Within HSE06 on r2SCAN geometries, an H atom (neighbours In at 1.79 Å (which has 4 O), Zn at 1.81 Å (4 O); nearest O at 2.48 and 2.73 Å) at an O vacancy holding one H (charge +1; as H on metal; the missing O was bonded to 2 In and 1 Zn; nearest metals Zn at 1.8 Å, In at 2.1 Å, In at 2.6 Å, In at 3.7 Å and Zn at 3.8 Å) in amorphous indium zinc oxide with an atomic In:Zn ratio of 2:1 (remark: such values missed their lab check, which had only other elements; a learned potential made the glass; includes a lasting rearrangement of the glass) is found to have a ²H C_Q of 0.063 MHz and a quadrupole asymmetry parameter η of 0.35.